First-principles data

* low-cristobalite SiO2 (101) facet terminated by single silanols at 4.9/nm², In atom (bonded to 3 C, and to O of the surface) of intact adsorbed InEt3, areal coverage of 0.61 per square nanometer: r2SCAN on r2SCAN+rVV10 geometries ground-state q_Bader(In) 1.22 e, net Bader charge of the core-ionized indium atom, core-hole charge included 1.57 e, change in adsorbate Bader electron population from the ground state to the core-hole state (overestimates electron transfer) 0.08
* 4H-SiC [P63mc], B on Si's site next to B on Si's site, 4H polytype, charge 0, on the Si site with 4 C at 1.89 to 1.90 Å, atom: B with 3 C at 1.63 to 1.64 Å, part of the defect: PBEsol ΔSCF on r2SCAN geometries (remark: such values missed their lab check, which had only other elements) B 1s XPS chemical shift vs. B on the Si site (q = -1) 0.75 eV
* adsorbed Mo(C6H6)2 on the NH-terminated TiN(111) surface, with NH groups occupying all of the next N positions, molecular adsorption, coverage 1.08 nm⁻²: r2SCAN+rVV10 (remark: an idealized termination) Bader charge on the adsorbate (net, positive for electron loss) -0.01 e, change in surface work function due to the adsorbate 0.05 eV
* CHF3 adsorbed on the clean Rh(111) surface, molecular adsorption, coverage 1.01 nm⁻²: rev-vdW-DF2 (remark: the same calculation in r2SCAN+rVV10 missed its lab check) adsorption energy E_ads (negative = exothermic) -0.18 eV
* the aqueous cleavage of the Si-N bond of Si(NH2)2(OH)-NHSiH3 (a cluster model of silicon nitride) by water (helped by NH3), 3 further explicit waters, etchant at 1 mol/L, associative path: ωB97M-V/C-PCM//B3LYP-D4 (remark: this method missed its lab check; the change with temperature is unreliable; ωB97M-V's Si-N barriers are far below those from measured etch rates) per-bond log10 TST rate (rate in s⁻¹) for 1 M etchant at T = 80 °C 0.8
* amorphous indium-gallium oxide (1:5 In:Ga), O atom (neighbours Ga at 1.81 Å (which has 4 O), Ga at 1.92 Å (3 O), In at 2.12 Å (5 O); 2.17 Å from the defect) at an O vacancy (charge 0; the missing O was bonded to 4 Ga; nearest metals Ga at 1.3 Å, Ga at 1.6 Å, Ga at 2.3 Å, Ga at 2.3 Å and Ga at 3.4 Å): r2SCAN ΔSCF (remark: not checked against measurements; a learned potential made the glass) core-electron binding energy shift ΔCEBE of O 1s from the O mean in the defect-free film -0.02 eV
* gaseous NiCl2(AsH3), name: (arsine)dichloronickel: binary-encounter-Bethe (BEB) theory on Hartree-Fock orbitals with an ωB97M-V threshold (remark: not checked against measurements; its ionization threshold is unsure; Hartree-Fock's electronic state may differ from DFT's) maximum of the total ionization cross section σ_ion(E) for electron collisions 13.6 Å², position of the maximum in the electron ionisation cross-section 71 eV
* F atom loss from gaseous (CF3)2CHOH to form CF3CH(CF2)OH, parent molecule: hexafluoroisopropanol: ωB97M-V//ωB97X-D3(BJ) (remark: not checked against measurements) dissociation energy at 0 K 5.36 eV
* InGaZnO4 [P2/m, #10], Zn antisite on the Ga site (Zn_{Ga}), spin-1 center with charge +1 and pseudo-Cs symmetry, Ga/Zn row-ordered model: PBEsol on HSE06 geometries total net spin on gallium atoms -0.01 electrons, total net spin on indium atoms -0.01 electrons, total net spin on oxygen atoms 1.77 electrons, total net spin on zinc atoms 0.24 electrons
* MgCl2(10-14) facet, ligand transfer Cl* + Al(CH3)3 → CH3* + AlCl(CH3)2, which hands CH3 to a top Mg atom (originally bonded to 5 Cl), cell area 1.56 nm²: RPBE//r2SCAN+rVV10 (remark: not checked against measurements) initial-state adsorption energy E_ads (negative values indicate binding) -0.04 eV, energy of the separated products relative to the separated reactants 0.85 eV
* zinc blende CdS [F-43m, #216], Ge dopant on a S site (Ge_{S}): r2SCAN QTAIM charge of the Ge atom with the defect in the +4 charge state 0.82 e, QTAIM charge of the Ge atom with the defect in the +2 charge state 0.38 e, QTAIM charge of the Ge atom with the defect in the 0 charge state -0.31 e, QTAIM charge of the Ge atom with the defect in the -1 charge state -0.42 e
* Mo(PF3)6/SiH2I2 thermal ALD of MoSi2 (Mo(PF3)6 dosed first) on Si-terminated t-MoSi2(112) (t = tetragonal), doses: 10 Pa for 2 s then 100 Pa for 10 s, with 5 s purges: a mean-field microkinetic model on rev-vdW-DF2 (worse than guessing on published processes) (remark: this model missed its lab check; saturation is unsure, as dense layers rebuild the surface; no growth of MoSi2; that may be false, as this functional puts deposition too far uphill; not yet steady) net Mo growth per cycle at 200 °C 0.00 atoms/nm², net Si growth per cycle at 200 °C 0.00 atoms/nm²
* removal of one neutral oxygen atom from SbOF⁺ in vacuum to leave SbF⁺: ωB97M-V//ωB97X-D3(BJ) (remark: not checked against measurements) ΔE of dissociation at 0 K 2.89 eV
* Br(ads) layer on Si/Ti-terminated TiSi2(131) (C54 structure with a < b < c), A = 1.11 nm²: optB88-vdW//rev-vdW-DF2 (remark: not checked against measurements) ΔEf per adsorbate at 8.1 nm^-2 vs. Br2(g), mean -1.85 eV, ΔEf per adsorbate at 9.0 nm^-2 vs. Br2(g), mean -1.66 eV
* metal-insulator-metal stack (amorphous ZrO2, TiN(001) electrodes, O excess of 5.2 atoms/nm²), Ti atom (bonded to 3 O at 1.92 to 2.08 Å and 4 N at 2.24 to 2.37 Å; bonded to the added O; 0.6 Å outside the electrode's outer plane) at interstitial O (1.7 Å into the amorphous ZrO2 from the electrode's outer plane) in a stack: LAK ΔSCF on r2SCAN geometries (remark: atoms' shifts narrowly missed their lab check; one small model of the interface; includes a wider rearrangement of the stack; atoms move off their sites) Ti 2p CLS vs. the same atom with the defect absent 0.29 eV
* cleavage of the Si–Ge bond by aqueous HF2⁻ in the Si(GeH3)2F-GeH3 cluster model of SiGe, 3 extra explicit H2O, [etchant] = 1 M, associative pathway: ωB97M-V/SMD//B3LYP-D4 (remark: this method missed its lab check; the change with temperature is unreliable; rough, as its top isn't a saddle; ωB97M-V's barriers for Ge and SiGe are far above those from measured etch rates) overall free-energy barrier ΔG‡ (80 °C, largest climb from the reactants or any earlier minimum) 65.1 kJ/mol, per-bond log10 TST rate (rate in s⁻¹) for 1 M etchant at T = 80 °C 3.2
* reaction Al(CH3)2Cl* → Al(CH3)2* + Cl* on Al-terminated γ-TiAl(110) precovered with 8.8 Cl per nm², A = 1.37 nm²: harmonic transition-state theory on optB88-vdW//rev-vdW-DF2 (remark: the same calculation in rev-vdW-DF2 missed its lab check on clean surfaces' barriers; the surface itself rearranges; the layer rearranges into a lower form than its reference; an adsorbed state may be short-lived; the barrier may be far too high, as the path may not begin at the reactant's lowest pose; counts from the reactant's rearranged layer; the search may have missed a lower arrangement of the layer; may include a further rebuilding of the surface; the layer is metastable; getting through the layer probably has a higher barrier; may be too fast, as any rise to the separated fragments isn't counted) log10 of the forward rate constant in s⁻¹ at 200 °C -5.3, log10 of the forward rate constant in s⁻¹ at 300 °C -2.7, log10 of the forward rate constant in s⁻¹ at 400 °C -0.9
* Al(CH3CH(CH2)CH3)2(MeC(NMe)2)* dissociation to Al(CH3CH(CH2)CH3)(MeC(NMe)2)* + CH3CH(CH2)CH3* on Al/Rh-terminated RhAl(110), Me-amd: N,N'-dimethylacetamidinate: optB88-vdW//rev-vdW-DF2 (remark: this method puts whole depositions too far uphill) ΔE_rxn (species adsorbed separately) -0.36 eV
* the aqueous cleavage of the Ga-Sb bond of Ga(OH)2(H2O)-SbH2 (a cluster model of GaSb) by OH⁻, 3 further explicit waters, etchant at 1 mol/L, hydrolysis: B3LYP-D4/C-PCM (remark: this method missed its lab check; the metal has fewer neighbors than in many solids, so may react far more easily than its film; the metal may hold too few waters; ωB97M-V's barriers on metals are below measured ones) Gibbs free energy increase at 25 °C between the two points that define the ωB97M-V barrier 84.5 kJ/mol
* co-substituted Si_Al–C_N pair at the 180° (21-30) DW in wurtzite-phase AlN, kinked IDB*, kink spacing 2½ cells, migrating by kink motion, charge state 0, defect at fractional coordinates (0.333, 0.667, 0) and (-0.333, 0.333, 0) of the nonpolar parent cell, one defect per 82 Å² of wall: PBEsol on r2SCAN+rVV10 geometries (remark: not checked against measurements) defect–domain-wall binding energy (positive = attractive) 0.070 eV, abs(E_domain 1 − E_domain 2) of the defect 0.000 eV
* wurtzite BeO [P63mc], interstitial Mg: DD-RSH-CAM (remark: the carriers may be the host's own; a lower state may be missing; the guest may have taken a host atom's site; the host's gap may be too wide; this method missed its lab check) transition level (2+/0) above Ev 7.95 eV, transition level (2+/0) below Ec 3.72 eV
* hydroxylated anatase TiO2(001) at a terminal OH coverage of 4.7 nm⁻², surface O atom (bonded to Ti, and to Si of the adsorbate; accepting an H bond from O; 0.1 Å above the adsorbate-free surface's top heavy atom) beside the adsorbed product of the step O-H* + SiMe3(NMe2) → O-SiMe3* + HNMe2, areal coverage of 0.78 per square nanometer: HSE06 ΔSCF on r2SCAN+rVV10 geometries (remark: its lab check passed, but had no case like this; the real surface's full reconstruction is left out; the product may have lower forms) binding energy Eb of the oxygen 1s level with respect to the vacuum level of the surface without adsorbates (calibrated to one measured line) 536.29 eV, O 1s binding energy shift relative to the substrate peak 0.53 eV
* Cu_6 supported on the 0.5 ML (2×1) phase of O chemisorbed in the threefold hollows of W(110), non-reacted adsorption configuration: RPBE (remark: the same calculation in r2SCAN+rVV10 missed its lab check; a larger cell may hold a lower, longer shape; rests on an intact structure that is metastable against reacting with the surface) energy of the heaped or upright form less the flat-lying form -0.45 eV
* fluorine-passivated β-Ga2O3(010) with 11.6 fluorine atoms per nm², reaction Ga* + 3 F* + 2 SiH4(g) → Ga vacancy + GaH2F(g) + 2 SiH3F(g) at a top Ga atom (originally bonded to 3 F and 2 O), cell area 1.37 nm²: ωB97M-V//r2SCAN+rVV10 (remark: r2SCAN+rVV10 missed its lab check on which materials etch; the surface is metastable, as it has a lower form) overall energy of reaction per atom etched 3.55 eV